Relaxed structures from a DFT study of these cases:
- bis(N,N'-diisopropylacetamidinato)cobalt adsorbed on a full inhibitor layer of (dimethylamino)trimethylsilane (bound by SiMe3(NMe2) + H* → SiC3H9* + C2H7N; 2.8 per nm²) on amorphous SiO2 with 4.1 OH per nm²
- the reaction O-H* + Co(iPr-amd)2 → O-Co(iPr-amd)* + HiPr-amd (Co(iPr-amd)2 = bis(N,N'-diisopropylacetamidinato)cobalt) at a full inhibitor layer of (dimethylamino)trimethylsilane (bound by SiMe3(NMe2) + H* → SiC3H9* + C2H7N; 2.8 per nm²) on amorphous SiO2 with 4.1 OH per nm²
- the reaction O-[C3H9Si]* + Co(iPr-amd)2 → O-Co(iPr-amd)* + [C3H9Si]iPr-amd (Co(iPr-amd)2 = bis(N,N'-diisopropylacetamidinato)cobalt) at a full inhibitor layer of (dimethylamino)trimethylsilane (bound by SiMe3(NMe2) + H* → SiC3H9* + C2H7N; 2.8 per nm²) on amorphous SiO2 with 4.1 OH per nm²
- bis(N,N'-diisopropylacetamidinato)cobalt adsorbed on a full inhibitor layer of (dimethylamino)trimethylsilane (bound by SiMe3(NMe2) + H* → SiC3H9* + C2H7N; 2.8 per nm²), less one molecule per cell, on amorphous SiO2 with 4.1 OH per nm²
- the reaction O-H* + Co(iPr-amd)2 → O-Co(iPr-amd)* + HiPr-amd (Co(iPr-amd)2 = bis(N,N'-diisopropylacetamidinato)cobalt) at a full inhibitor layer of (dimethylamino)trimethylsilane (bound by SiMe3(NMe2) + H* → SiC3H9* + C2H7N; 2.8 per nm²), less one molecule per cell, on amorphous SiO2 with 4.1 OH per nm²
- the reaction O-[C3H9Si]* + Co(iPr-amd)2 → O-Co(iPr-amd)* + [C3H9Si]iPr-amd (Co(iPr-amd)2 = bis(N,N'-diisopropylacetamidinato)cobalt) at a full inhibitor layer of (dimethylamino)trimethylsilane (bound by SiMe3(NMe2) + H* → SiC3H9* + C2H7N; 2.8 per nm²), less one molecule per cell, on amorphous SiO2 with 4.1 OH per nm²

They can include metastable forms and reference structures, such as a clean host or a free molecule. Learned potentials proposed many of the starting structures, and made any amorphous part.

A slab (C17CoH52N2O60Si32, net moment 1 μB), relaxed in r2SCAN+rVV10 with the first 34 atoms held:
164
Lattice="12.0481 0 0 -0.1842 12.0409 0 0 0 30" pbc="T T F"
H 6.495 8.504 6
H 1.397 2.37 6.221
H 5.891 4.253 6.189
H 11.44 11.547 6.236
O 0.269 11.591 6.618
O 0.771 2.226 6.933
O 8.161 3.645 7.092
H 10.633 4.226 7.212
Si 6.606 3.958 7.436
Si 6.571 8.685 7.449
Si 0.771 0.764 7.654
O 7.192 10.182 7.744
H 2.94 4.14 7.884
Si 9.444 3.98 8.027
O 5.941 2.668 8.148
O 7.549 7.546 8.092
O 5.076 8.57 8.086
O 2.237 0.405 8.21
O 6.488 5.182 8.481
O 9.145 0.083 8.704
O 11.695 0.874 8.784
O 9.067 5.368 8.81
O 3.884 10.753 8.875
O 9.703 2.679 8.951
Si 7.654 6.183 8.968
Si 7.948 10.878 9.001
Si 3.326 0.06 9.346
Si 10.2 1.178 9.301
Si 4.285 9.267 9.312
O 8.806 9.659 9.647
O 2.968 8.441 9.835
O 6.863 11.426 10.101
O 5.329 9.28 10.562
O 2.308 11.819 10.685
Si 3.013 4.295 9.328
O 3.027 5.892 9.451
O 4.466 1.163 9.659
Si 5.355 2.514 9.655
O 4.378 3.744 9.99
O 1.805 3.595 10.154
O 7.282 6.475 10.503
Si 2.865 7.018 10.565
O 6.534 2.619 10.761
O 10.338 1.098 10.906
Si 9.187 9.474 11.226
O 1.418 6.78 11.262
O 11.728 3.279 11.541
O 4.14 7.03 11.579
O 10.658 10.017 11.562
O 9.027 3.182 11.717
Si 1.294 3.308 11.667
O 9.001 7.955 11.724
Si 7.101 11.489 11.714
Si 10.437 2.381 11.907
Si 7.662 7.066 11.949
Si 4.986 8.393 11.918
Si 7.593 2.463 11.97
Si 1.991 0.276 12.135
O 7.907 0.88 12.092
O 8.167 10.361 12.096
O 1.947 1.912 12.221
O 0.315 11.797 12.393
O 6.415 7.951 12.527
O 1.702 4.569 12.642
Si 1.178 6.114 12.722
O 5.865 11.265 12.739
O 4.001 9.243 12.875
Si 11.351 10.649 12.88
O 7.952 5.867 12.971
O 11.707 6.14 13.292
O 2.744 11.6 13.255
O 10.695 1.872 13.403
O 7.049 2.897 13.434
O 0.129 9.387 13.498
O 1.919 7.195 13.702
O 10.307 11.358 13.92
Si 3.376 10.272 13.951
Si 8.582 5.656 14.441
Si 1.133 8.467 14.371
Si 5.932 11.358 14.382
Si 10.203 0.826 14.524
O 9.362 4.226 14.501
H 3.981 3.099 14.636
H 4.781 4.672 14.738
O 9.65 6.877 14.7
O 6.114 0.871 14.799
Si 7.256 2.02 14.802
Si 11.216 6.481 14.818
O 8.665 1.221 14.89
O 2.3 9.459 14.872
O 4.54 10.75 14.949
O 7.169 10.555 15.002
H 10.1 4.203 15.136
C 4.27 3.901 15.32
O 0.126 7.727 15.45
H 1.927 0.203 15.617
O 7.439 5.705 15.584
H 3.353 4.344 15.723
H 9.654 8.993 15.687
O 11.03 1.024 15.871
H 7.278 4.811 15.928
O 11.444 5.349 15.919
O 6.891 2.963 16.076
H 0.847 10.89 16.306
H 1.456 2.95 16.376
H 6.784 7.74 16.398
H 10.046 10.544 16.436
C 9.421 9.654 16.52
Si 7.613 10.076 16.536
C 1.265 11.873 16.528
Si 5.35 3.287 16.704
H 4.537 0.942 16.839
H 5.503 8.869 16.857
C 6.558 8.621 17
Si 0.12 1.009 17.06
C 0.84 2.708 17.246
H 2.687 8.542 17.208
H 0.086 3.487 17.334
Co 0.097 6.416 17.28
H 2.05 11.737 17.275
H 8.013 0.349 17.434
H 9.692 9.135 17.445
C 4.631 1.783 17.528
H 9.782 3.994 17.559
H 5.929 5.559 17.59
H 9.138 6.477 17.721
C 7.301 11.478 17.727
H 6.237 11.708 17.796
H 3.631 2.029 17.894
C 5.58 4.609 18
H 1.474 2.763 18.136
H 6.7 8.351 18.051
H 3.608 7.383 18.18
C 3.043 8.316 18.215
H 0.614 9.691 18.261
H 5.234 1.472 18.384
H 4.617 4.792 18.487
H 3.72 9.118 18.514
H 10.849 11.411 18.53
C 11.321 0.42 18.616
C 9.732 3.943 18.649
H 7.646 11.2 18.728
H 10.413 0.993 18.811
H 6.283 4.286 18.772
C 9.121 6.374 18.81
N 1.025 7.102 18.792
H 8.717 3.655 18.929
N 11.47 5.635 18.901
H 10.422 3.171 18.987
H 8.099 6.12 19.1
H 9.372 7.343 19.249
C 1.876 8.214 19.184
C 1.08 9.515 19.232
C 10.099 5.287 19.256
H 11.976 0.516 19.487
H 1.726 10.366 19.457
C 0.112 6.546 19.587
H 0.288 9.477 19.983
H 2.28 8.003 20.184
H 10.046 5.198 20.351
C 11.917 6.888 21.024
H 11.037 7.527 21.121
H 0.719 7.414 21.453
H 11.731 5.981 21.599

A slab (C17CoH52N2O60Si32, net moment 3 μB), relaxed in r2SCAN+rVV10 with the first 34 atoms held:
164
Lattice="12.0481 0 0 -0.1842 12.0409 0 0 0 30" pbc="T T F"
H 6.495 8.504 6
H 1.397 2.37 6.221
H 5.891 4.253 6.189
H 11.44 11.547 6.236
O 0.269 11.591 6.618
O 0.771 2.226 6.933
O 8.161 3.645 7.092
H 10.633 4.226 7.212
Si 6.606 3.958 7.436
Si 6.571 8.685 7.449
Si 0.771 0.764 7.654
O 7.192 10.182 7.744
H 2.94 4.14 7.884
Si 9.444 3.98 8.027
O 5.941 2.668 8.148
O 7.549 7.546 8.092
O 5.076 8.57 8.086
O 2.237 0.405 8.21
O 6.488 5.182 8.481
O 9.145 0.083 8.704
O 11.695 0.874 8.784
O 9.067 5.368 8.81
O 3.884 10.753 8.875
O 9.703 2.679 8.951
Si 7.654 6.183 8.968
Si 7.948 10.878 9.001
Si 3.326 0.06 9.346
Si 10.2 1.178 9.301
Si 4.285 9.267 9.312
O 8.806 9.659 9.647
O 2.968 8.441 9.835
O 6.863 11.426 10.101
O 5.329 9.28 10.562
O 2.308 11.819 10.685
Si 3.017 4.298 9.326
O 3.05 5.894 9.441
O 4.468 1.16 9.658
Si 5.356 2.511 9.655
O 4.376 3.738 9.992
O 1.801 3.612 10.152
O 7.294 6.471 10.508
Si 2.872 7.016 10.557
O 6.535 2.615 10.761
O 10.331 1.095 10.906
O 1.418 6.774 11.234
Si 9.182 9.476 11.226
O 11.73 3.268 11.541
O 10.649 10.038 11.545
O 4.139 7.031 11.581
O 9.028 3.179 11.718
Si 1.296 3.315 11.665
O 9.005 7.959 11.734
Si 7.096 11.486 11.714
Si 10.437 2.375 11.909
Si 4.985 8.393 11.92
Si 7.594 2.458 11.969
Si 7.669 7.062 11.957
Si 1.983 0.287 12.129
O 7.903 0.876 12.097
O 8.157 10.356 12.098
O 1.965 1.925 12.215
O 0.29 11.846 12.362
O 6.414 7.944 12.528
O 1.689 4.579 12.641
Si 1.159 6.125 12.696
O 5.851 11.263 12.728
O 3.997 9.242 12.879
Si 11.353 10.676 12.852
O 7.972 5.87 12.984
O 11.678 6.167 13.234
O 2.709 11.591 13.257
O 10.686 1.876 13.412
O 7.051 2.892 13.433
O 0.17 9.432 13.437
O 1.895 7.203 13.683
O 10.312 11.359 13.915
Si 3.352 10.266 13.953
Si 1.107 8.48 14.346
Si 5.913 11.352 14.37
Si 10.201 0.821 14.527
H 4.087 2.888 14.465
Si 8.568 5.614 14.464
O 9.309 4.166 14.551
H 4.68 4.546 14.619
O 6.114 0.864 14.787
Si 7.258 2.012 14.798
Si 11.25 6.463 14.793
O 9.664 6.791 14.77
O 8.664 1.207 14.901
O 2.284 9.451 14.881
O 4.516 10.763 14.943
O 7.141 10.537 14.993
H 10.132 4.163 15.073
C 4.23 3.714 15.168
O 0.061 7.767 15.386
H 3.24 4.037 15.503
O 7.389 5.682 15.571
H 9.56 8.893 15.68
H 1.998 0.327 15.778
O 11.582 5.243 15.773
O 11.034 1.009 15.876
H 7.224 4.795 15.93
O 6.861 2.946 16.072
H 6.625 7.743 16.345
H 0.934 10.947 16.337
H 9.993 10.442 16.402
C 9.349 9.568 16.508
Si 7.555 10.037 16.527
H 1.097 3.141 16.601
Si 5.282 3.222 16.619
C 1.285 11.937 16.633
H 4.534 0.856 16.853
H 5.399 8.914 16.853
C 6.444 8.616 16.975
Si 0.044 0.971 17.132
H 2.609 7.994 17.324
H 8.012 0.3 17.434
H 5.661 5.566 17.434
Co 0.055 5.984 17.402
H 9.623 9.053 17.434
H 2.014 11.8 17.434
C 4.597 1.733 17.498
C 0.623 2.704 17.483
C 7.278 11.442 17.725
H 3.585 1.971 17.838
H 11.833 3.345 17.764
H 9.334 3.938 17.833
H 6.22 11.698 17.797
C 5.384 4.603 17.866
H 8.664 6.405 17.885
H 6.59 8.311 18.015
H 0.665 9.396 18.166
H 1.341 2.715 18.308
H 4.399 4.712 18.33
H 5.192 1.483 18.379
H 3.418 6.859 18.416
C 2.927 7.831 18.358
H 10.737 11.278 18.475
C 11.203 0.281 18.621
H 3.658 8.603 18.604
H 6.094 4.363 18.66
H 7.618 11.152 18.724
H 10.29 0.846 18.824
C 9.297 3.936 18.927
C 8.671 6.371 18.978
N 0.811 6.827 18.96
N 11.008 5.648 19.052
H 8.288 3.651 19.227
C 1.046 9.264 19.182
H 9.994 3.181 19.294
H 7.657 6.142 19.312
H 8.937 7.364 19.348
C 1.732 7.902 19.294
H 1.751 10.073 19.388
H 11.838 0.336 19.509
C 9.659 5.312 19.469
C 11.792 6.495 19.702
H 0.207 9.358 19.872
H 2.092 7.764 20.324
H 9.617 5.274 20.567
C 11.51 7.017 21.077
H 10.665 7.708 21.061
H 0.322 7.534 21.494
H 11.239 6.19 21.736

A slab (C9H36O60Si32), relaxed in r2SCAN+rVV10 with the first 34 atoms held:
137
Lattice="12.0481 0 0 -0.1842 12.0409 0 0 0 27.5" pbc="T T F"
H 6.495 8.504 6
H 1.397 2.37 6.221
H 5.891 4.253 6.189
H 11.44 11.547 6.235
O 0.269 11.591 6.618
O 0.771 2.226 6.933
O 8.161 3.645 7.092
H 10.633 4.226 7.212
Si 6.606 3.958 7.436
Si 6.571 8.685 7.449
Si 0.771 0.764 7.654
O 7.192 10.182 7.743
H 2.94 4.14 7.884
Si 9.444 3.98 8.027
O 5.941 2.668 8.148
O 7.549 7.546 8.092
O 5.076 8.57 8.086
O 2.237 0.405 8.21
O 6.488 5.182 8.481
O 9.145 0.083 8.704
O 11.695 0.874 8.784
O 9.067 5.368 8.81
O 3.884 10.753 8.875
O 9.703 2.679 8.951
Si 7.654 6.183 8.968
Si 7.948 10.878 9
Si 3.326 0.06 9.347
Si 10.2 1.178 9.301
Si 4.285 9.267 9.312
O 8.806 9.659 9.647
O 2.968 8.441 9.835
O 6.863 11.426 10.101
O 5.329 9.28 10.562
O 2.308 11.819 10.685
Si 3.021 4.301 9.328
O 3.047 5.897 9.452
O 4.474 1.16 9.662
Si 5.363 2.512 9.66
O 4.381 3.738 9.994
O 1.802 3.615 10.149
O 7.301 6.465 10.515
Si 2.863 7.019 10.568
O 6.555 2.631 10.766
O 10.33 1.085 10.906
Si 9.196 9.484 11.22
O 1.414 6.769 11.255
O 10.672 10.031 11.516
O 11.743 3.254 11.555
O 4.136 7.037 11.586
Si 1.314 3.319 11.668
O 9.012 7.967 11.724
Si 7.099 11.481 11.714
O 9.055 3.173 11.82
Si 10.471 2.339 11.922
Si 4.975 8.403 11.923
Si 7.59 2.445 11.994
Si 7.668 7.089 11.952
Si 1.993 0.289 12.13
O 7.919 0.871 12.074
O 8.168 10.358 12.095
O 1.978 1.925 12.201
O 0.302 11.84 12.369
O 6.411 7.962 12.526
O 1.709 4.577 12.643
Si 1.181 6.126 12.731
O 5.857 11.278 12.73
Si 11.372 10.65 12.836
O 3.992 9.254 12.879
O 7.988 5.934 13.018
O 11.719 6.126 13.327
O 2.727 11.61 13.257
O 10.705 1.864 13.437
O 0.179 9.406 13.423
O 7.065 2.87 13.462
H 9.3 3.842 13.748
O 1.929 7.221 13.686
O 10.301 11.321 13.868
Si 3.354 10.281 13.958
Si 1.126 8.484 14.365
Si 5.909 11.371 14.376
Si 10.207 0.762 14.524
Si 8.562 5.75 14.519
O 9.262 4.28 14.608
O 6.095 0.874 14.807
Si 7.27 1.988 14.843
O 9.724 6.847 14.838
O 8.669 1.157 14.854
H 4.254 3.609 14.876
Si 11.301 6.482 14.888
O 2.274 9.494 14.887
O 4.524 10.757 14.946
H 2.015 1.557 14.96
O 7.143 10.554 14.986
H 0.99 2.995 15.077
H 5.131 5.125 15.109
O 0.118 7.765 15.415
C 4.599 4.327 15.626
O 7.41 5.875 15.634
C 1.499 2.222 15.657
H 11.056 4.49 15.73
H 9.595 9.044 15.69
O 11.034 0.876 15.879
O 11.633 5.25 15.883
H 6.047 8.138 16.022
O 7.04 2.885 16.142
H 3.708 4.757 16.093
H 7.255 6.726 16.052
H 2.265 2.721 16.252
Si 7.517 10.077 16.538
C 9.31 9.613 16.573
H 9.936 10.507 16.612
H 1.177 11.095 16.563
Si 0.326 1.294 16.76
H 4.399 1.343 16.917
Si 5.674 3.488 16.895
C 6.36 8.655 16.935
H 5.439 9.034 17.384
C 0.917 11.765 17.385
H 7.981 0.307 17.502
H 9.546 9.006 17.451
H 6.785 7.937 17.643
C 4.714 2.079 17.66
C 7.181 11.472 17.72
H 6.133 11.775 17.685
H 11.439 3.327 17.848
H 1.839 11.984 17.931
H 7.112 5.187 17.984
H 3.816 2.472 18.149
H 0.249 11.224 18.06
C 11.799 2.35 18.178
C 6.243 4.6 18.278
H 5.303 1.57 18.425
H 5.447 5.287 18.574
H 10.994 1.86 18.729
H 7.4 11.157 18.745
H 0.573 2.527 18.876
H 6.513 4.01 19.156

A slab (C9H36O60Si32), relaxed in r2SCAN+rVV10 with the first 34 atoms held:
137
Lattice="12.0481 0 0 -0.1842 12.0409 0 0 0 27.5" pbc="T T F"
H 6.495 8.504 6
H 1.397 2.37 6.221
H 5.891 4.253 6.189
H 11.44 11.547 6.235
O 0.269 11.591 6.618
O 0.771 2.226 6.933
O 8.161 3.645 7.092
H 10.633 4.226 7.212
Si 6.606 3.958 7.436
Si 6.571 8.685 7.449
Si 0.771 0.764 7.654
O 7.192 10.182 7.743
H 2.94 4.14 7.884
Si 9.444 3.98 8.027
O 5.941 2.668 8.148
O 7.549 7.546 8.092
O 5.076 8.57 8.086
O 2.237 0.405 8.21
O 6.488 5.182 8.481
O 9.145 0.083 8.704
O 11.695 0.874 8.784
O 9.067 5.368 8.81
O 3.884 10.753 8.875
O 9.703 2.679 8.951
Si 7.654 6.183 8.968
Si 7.948 10.878 9
Si 3.326 0.06 9.347
Si 10.2 1.178 9.301
Si 4.285 9.267 9.312
O 8.806 9.659 9.647
O 2.968 8.441 9.835
O 6.863 11.426 10.101
O 5.329 9.28 10.562
O 2.308 11.819 10.685
Si 3.02 4.301 9.329
O 3.045 5.896 9.453
O 4.474 1.16 9.662
Si 5.364 2.512 9.661
O 4.381 3.738 9.994
O 1.802 3.614 10.153
O 7.301 6.464 10.515
Si 2.864 7.019 10.569
O 6.556 2.631 10.766
O 10.332 1.084 10.906
Si 9.197 9.482 11.219
O 1.418 6.77 11.26
O 10.675 10.024 11.509
O 11.745 3.252 11.561
O 4.138 7.037 11.585
Si 1.316 3.318 11.672
O 9.012 7.965 11.723
Si 7.101 11.481 11.713
O 9.058 3.172 11.821
Si 10.472 2.335 11.925
Si 4.975 8.404 11.923
Si 7.592 2.444 11.994
Si 7.668 7.088 11.953
Si 1.991 0.288 12.131
O 7.92 0.87 12.074
O 8.17 10.357 12.093
O 1.978 1.923 12.204
O 0.3 11.838 12.367
O 6.411 7.963 12.526
O 1.713 4.577 12.646
Si 1.186 6.126 12.736
O 5.857 11.278 12.727
Si 11.373 10.644 12.83
O 3.99 9.254 12.879
O 7.987 5.935 13.021
O 11.722 6.128 13.327
O 2.726 11.609 13.258
O 10.703 1.855 13.438
O 0.186 9.404 13.416
O 7.069 2.87 13.464
H 9.306 3.84 13.748
O 1.934 7.22 13.692
O 10.29 11.309 13.853
Si 3.353 10.281 13.959
Si 1.128 8.485 14.367
Si 5.908 11.371 14.373
Si 10.203 0.747 14.519
Si 8.567 5.747 14.52
O 9.271 4.279 14.607
O 6.094 0.875 14.803
Si 7.27 1.987 14.844
O 9.726 6.849 14.833
O 8.67 1.153 14.857
H 4.224 3.633 14.921
Si 11.303 6.486 14.887
O 2.274 9.497 14.89
O 4.524 10.759 14.944
H 1.984 1.597 15.008
O 7.142 10.554 14.982
H 0.959 3.036 15.111
H 5.134 5.133 15.129
O 0.114 7.772 15.414
O 7.423 5.859 15.645
C 1.46 2.263 15.698
C 4.598 4.347 15.66
H 11.066 4.494 15.732
H 9.568 8.974 15.795
O 11.043 0.832 15.868
O 11.638 5.257 15.885
H 7.204 6.725 16.001
H 6.034 8.127 15.959
O 7.038 2.885 16.143
H 3.724 4.795 16.143
H 2.219 2.762 16.302
Si 7.476 10.066 16.54
C 9.269 9.613 16.624
H 9.89 10.511 16.598
H 1.292 11.193 16.665
Si 0.284 1.32 16.786
H 4.392 1.344 16.922
Si 5.679 3.485 16.911
C 6.311 8.637 16.888
H 5.371 9.011 17.301
H 7.882 0.298 17.515
C 0.914 11.835 17.466
H 6.71 7.915 17.608
H 9.493 9.085 17.555
C 4.71 2.077 17.666
C 7.1 11.448 17.724
H 6.046 11.728 17.681
H 11.141 3.261 17.785
H 6.992 5.302 17.982
H 1.949 0.06 18.098
H 0.222 11.244 18.069
C 11.653 2.373 18.16
H 3.814 2.475 18.152
C 6.262 4.565 18.31
H 5.292 1.562 18.434
H 7.317 11.133 18.749
H 10.94 1.807 18.763
H 0.405 2.714 18.823
H 5.419 5.088 18.769
H 6.728 3.951 19.085

A slab (C25CoH70N4O60Si32, net moment 1 μB), relaxed in r2SCAN+rVV10 with the first 34 atoms held:
192
Lattice="12.0481 0 0 -0.1842 12.0409 0 0 0 30" pbc="T T F"
H 6.495 8.504 6
H 1.397 2.37 6.221
H 5.891 4.253 6.189
H 11.44 11.547 6.236
O 0.269 11.591 6.618
O 0.771 2.226 6.933
O 8.161 3.645 7.092
H 10.633 4.226 7.212
Si 6.606 3.958 7.436
Si 6.571 8.685 7.449
Si 0.771 0.764 7.654
O 7.192 10.182 7.744
H 2.94 4.14 7.884
Si 9.444 3.98 8.027
O 5.941 2.668 8.148
O 7.549 7.546 8.092
O 5.076 8.57 8.086
O 2.237 0.405 8.21
O 6.488 5.182 8.481
O 9.145 0.083 8.704
O 11.695 0.874 8.784
O 9.067 5.368 8.81
O 3.884 10.753 8.875
O 9.703 2.679 8.951
Si 7.654 6.183 8.968
Si 7.948 10.878 9.001
Si 3.326 0.06 9.346
Si 10.2 1.178 9.301
Si 4.285 9.267 9.312
O 8.806 9.659 9.647
O 2.968 8.441 9.835
O 6.863 11.426 10.101
O 5.329 9.28 10.562
O 2.308 11.819 10.685
Si 3.021 4.292 9.338
O 3.067 5.889 9.465
O 4.487 1.151 9.667
Si 5.381 2.504 9.668
O 4.379 3.717 10.005
O 1.79 3.632 10.174
O 7.265 6.495 10.494
Si 2.872 7.019 10.571
O 6.595 2.637 10.76
O 10.342 1.053 10.908
Si 9.187 9.48 11.218
O 1.428 6.765 11.265
O 10.657 10.049 11.47
O 4.135 7.05 11.601
O 11.773 3.161 11.665
Si 1.333 3.309 11.7
O 9.011 7.956 11.714
Si 7.097 11.471 11.716
O 9.13 3.106 11.9
Si 7.653 7.097 11.929
Si 4.977 8.414 11.926
O 7.947 0.846 12.047
Si 10.52 2.207 12.037
Si 7.637 2.42 11.989
Si 1.983 0.314 12.113
O 8.139 10.325 12.102
O 2.05 1.94 12.218
O 0.274 11.906 12.308
O 6.411 7.973 12.534
O 1.723 4.576 12.67
Si 1.188 6.116 12.735
Si 11.409 10.656 12.766
O 5.86 11.321 12.753
O 7.928 5.89 12.945
O 4.012 9.28 12.888
O 0.362 9.431 13.153
O 2.698 11.627 13.237
O 11.712 6.137 13.292
O 10.748 1.692 13.543
O 7.1 2.828 13.456
H 9.378 3.869 13.615
O 1.935 7.193 13.716
Si 3.337 10.318 13.931
O 10.375 11.183 13.895
Si 1.139 8.53 14.239
Si 8.57 5.717 14.416
Si 5.876 11.407 14.398
O 9.386 4.318 14.475
H 5.332 4.332 14.619
Si 10.266 0.583 14.695
O 9.647 6.914 14.68
O 8.685 1.032 14.831
Si 7.361 1.948 14.83
Si 11.23 6.619 14.793
O 2.265 9.512 14.847
O 6.119 0.898 14.869
O 4.459 10.846 14.942
O 7.003 10.483 15.07
H 3.997 3.334 15.172
H 5.684 7.809 15.184
O -0.011 7.97 15.233
H 0.721 2.084 15.255
C 4.72 4.089 15.49
O 7.445 5.754 15.568
H 6.937 6.562 15.679
H 3.361 1.342 15.775
H 1.138 3.731 15.765
H 4.165 4.993 15.752
H 11.237 4.69 15.862
O 11.604 5.576 15.963
H 2.038 0.224 16.056
O 10.953 0.53 16.107
C 0.7 2.784 16.088
O 7.225 2.93 16.085
H 9.061 8.534 16.054
C 5.632 8.223 16.198
H 11.706 2.925 16.348
H 4.617 8.609 16.306
Si 6.87 9.606 16.474
C 2.772 0.862 16.559
H 0.316 9.947 16.604
H 9.752 3.029 16.664
Si 5.869 3.504 16.857
H 5.74 7.42 16.933
C 8.581 9.063 16.876
H 3.442 0.224 17.127
H 9.167 9.968 17.068
H 1.859 8.207 17.189
H 5.262 1.143 17.255
H 9.045 4.511 17.303
H 2.748 9.721 17.262
H 3.258 4.065 17.363
Si 1.764 2.145 17.477
C 9.643 3.637 17.56
H 11.439 8.06 17.681
C 1.95 9.15 17.732
C 0.592 9.838 17.657
H 5.232 11.042 17.682
H 8.622 8.434 17.768
C 5.359 2.024 17.881
H 10.623 3.986 17.89
H 7.042 5.49 17.886
C 6.234 10.657 17.877
Co 11.082 0.371 18.061
C 2.56 3.718 18.122
C 6.186 4.858 18.115
H 6.896 11.505 18.074
H 1.778 4.478 18.18
H 5.298 5.496 18.166
N 0.45 11.216 18.152
H 7.947 2.64 18.319
C 11.599 8.939 18.305
H 10.66 9.468 18.418
H 4.452 2.149 18.465
H 6.174 1.831 18.583
C 8.968 2.836 18.653
N 9.664 1.563 18.811
H 2.219 8.899 18.76
H 6.186 10.051 18.789
C 1.266 11.915 18.848
N 1.077 1.252 18.904
H 3.064 10.739 18.951
H 3.082 3.678 19.075
H 6.33 4.432 19.109
H -0.112 8.602 19.287
H 11.647 3.335 19.39
C 2.522 11.468 19.539
H 3.361 0.275 19.715
H 8.839 4.749 19.671
C 9.43 0.753 19.833
C 8.894 3.691 19.936
N 10.152 11.827 19.921
H 1.083 3.99 20.112
H 9.71 8.947 20.106
C 0.305 3.236 20.209
H 7.45 1.441 20.286
C 0.873 1.826 20.276
H 8.266 9.931 20.312
H 2.286 11.001 20.499
H 8.024 3.467 20.551
H 9.78 3.547 20.55
H 0.098 1.19 20.711
H 0.001 10.043 20.698
C 8.248 0.875 20.761
H 2.954 2.295 20.768
C 9.215 9.651 20.772
C 10.082 10.89 21.036
H 7.675 11.932 21.018
H 11.822 3.438 21.139
C 2.075 1.839 21.228
C 11.478 10.495 21.507
H 2.35 0.854 21.599
H 8.513 1.383 21.692
H 9.002 9.131 21.71
H -0.019 11.367 21.864
H 9.62 11.417 21.882
H 1.807 2.446 22.096
H 11.415 9.773 22.325
